With DD-PBE0 on HSE06 geometries, we obtain for the S-S pair (S<sub>N</sub>–S<sub>N</sub>) in w-aluminium nitride (spin-1/2 center with charge -1, near-Cs symmetry) a sum of Al atomic spin populations of 0.65 electrons, a sum of N atomic spin populations of 0.35 electrons and a sum of S atomic spin populations of 0.00 electrons.